Simulation summary

crystal & space group & functional & result \\
\hline
Pd$_3$PtGe & C2/m & r2SCAN & N_4d(E$_F$) of Pd in states/(eV·Pd atom) 0.40; N_5d(E$_F$) of Pt in states/(eV·Pt atom) 0.44; N_4s(E$_F$) of Ge in states/(eV·Ge atom) 0.11; N_4p(E$_F$) of Ge in states/(eV·Ge atom) 0.25 \\
CuAu$_2$ & I4/mmm & r2SCAN & N_3d(E$_F$) of Cu in states/(eV·Cu atom) 0.10; N_5d(E$_F$) of Au in states/(eV·Au atom) 0.088 \\
Dy$_2$Cr$_2$C$_3$ & C2/m & r2SCAN & N_5d(E$_F$) of Dy in states/(eV·Dy atom) 0.31; N_3d(E$_F$) of Cr in states/(eV·Cr atom) 0.93; N_2p(E$_F$) of C in states/(eV·C atom) 0.082 \\
Sc2W4Al3C3 & C2/c & r2SCAN & N_3d(E$_F$) of Sc in states/(eV·Sc atom) 0.54; N_5d(E$_F$) of W in states/(eV·W atom) 0.93; N_3p(E$_F$) of Al in states/(eV·Al atom) 0.18; N_2p(E$_F$) of C in states/(eV·C atom) 0.11 \\
Mg$_2$InSn$_2$ & Cmmm & r2SCAN & N_5s(E$_F$) of In in states/(eV·In atom) 0.092; N_5p(E$_F$) of In in states/(eV·In atom) 0.48; N_5s(E$_F$) of Sn in states/(eV·Sn atom) 0.064; N_5p(E$_F$) of Sn in states/(eV·Sn atom) 0.47 \\
Ti3MoIr2 & P4/mmm & r2SCAN & N_3d(E$_F$) of Ti in states/(eV·Ti atom) 0.53; N_4d(E$_F$) of Mo in states/(eV·Mo atom) 0.82; N_5d(E$_F$) of Ir in states/(eV·Ir atom) 0.56 \\
Ta4CoZn & P4/mcc & r2SCAN & N_5d(E$_F$) of Ta in states/(eV·Ta atom) 0.83; N_3d(E$_F$) of Co in states/(eV·Co atom) 0.68; N_3d(E$_F$) of Zn in states/(eV·Zn atom) 0.031 \\
Sc4Ni3Al16 & P4/mmm & r2SCAN & N_3d(E$_F$) of Sc in states/(eV·Sc atom) 0.46; N_3d(E$_F$) of Ni in states/(eV·Ni atom) 0.21; N_3p(E$_F$) of Al in states/(eV·Al atom) 0.13 \\
Pt2AuBi4 & Fd-3m & r²SCAN+rVV10 & N_5d(E$_F$) of Pt in states/(eV·Pt atom) 0.14; N_5d(E$_F$) of Au in states/(eV·Au atom) 0.087; N_6s(E$_F$) of Bi in states/(eV·Bi atom) 0.018; N_6p(E$_F$) of Bi in states/(eV·Bi atom) 0.51 \\
ZrNi4Si2 & P42/mnm & r2SCAN & N_4d(E$_F$) of Zr in states/(eV·Zr atom) 0.96; N_3d(E$_F$) of Ni in states/(eV·Ni atom) 0.72; N_3p(E$_F$) of Si in states/(eV·Si atom) 0.37 \\
CaRhSi & P2$_1$/c & r2SCAN & N_3d(E$_F$) of Ca in states/(eV·Ca atom) 0.19; N_4d(E$_F$) of Rh in states/(eV·Rh atom) 0.31; N_3p(E$_F$) of Si in states/(eV·Si atom) 0.27 \\
Ag$_2$AuSb & I4/mmm & r2SCAN & N_4d(E$_F$) of Ag in states/(eV·Ag atom) 0.050; N_5d(E$_F$) of Au in states/(eV·Au atom) 0.080; N_5s(E$_F$) of Sb in states/(eV·Sb atom) 0.060; N_5p(E$_F$) of Sb in states/(eV·Sb atom) 0.50 \\
Mg2Ir3Si & R-3m & r2SCAN & N_5d(E$_F$) of Ir in states/(eV·Ir atom) 1.06; N_3p(E$_F$) of Si in states/(eV·Si atom) 0.27 \\
Sr$_2$Pd$_6$GaSn & C2/m & r2SCAN & N_4d(E$_F$) of Sr in states/(eV·Sr atom) 0.17; N_4d(E$_F$) of Pd in states/(eV·Pd atom) 0.18; N_4s(E$_F$) of Ga in states/(eV·Ga atom) 0.042; N_4p(E$_F$) of Ga in states/(eV·Ga atom) 0.44; N_5s(E$_F$) of Sn in states/(eV·Sn atom) 0.041; N_5p(E$_F$) of Sn in states/(eV·Sn atom) 0.54 \\
Y6MgRu5 & Immm & r2SCAN & N_4d(E$_F$) of Y in states/(eV·Y atom) 0.47; N_4d(E$_F$) of Ru in states/(eV·Ru atom) 0.47 \\
Ta5FeRu6 & Immm & r2SCAN & N_5d(E$_F$) of Ta in states/(eV·Ta atom) 0.35; N_3d(E$_F$) of Fe in states/(eV·Fe atom) 0.59; N_4d(E$_F$) of Ru in states/(eV·Ru atom) 0.35 \\